First-principles data

When CuCo₅Ge₃ (P6₃/mcm, #193) is calculated with r²SCAN-L, the density of states within about 0.4 eV of the Fermi level is 0.717 states/eV per atom, the spin polarisation near the Fermi level is -18.34 % and the largest spin moment on one atom is 1.052 μB.